Simulation summary

We ran HSE06 hybrid DFT on Co₃Pt₃Cu (Cm, no. 8) (+6.75% shear, axes [001] and [010]) and found that its theoretical band gap Eg is 0.00 eV.